Formula	System	Functional	Remark	Mean initial-state O 1s core-level shift (CLS) in binding energy vs. the same atoms without the defect [eV]
amorphous In-Ga-O with In:Ga = 1:5	14 non-hydroxyl O atoms (those within 4 Å of the defect) at interstitial H (charge +1; as a hydroxyl; nearest metals Ga at 2.4 Å, Ga at 2.5 Å, Ga at 2.6 Å, Ga at 3.0 Å and Ga at 3.4 Å)	r2SCAN	not checked against measurements; a learned potential made the glass; without the cell's charged background, about 0.2 eV higher per unit of positive charge	0.06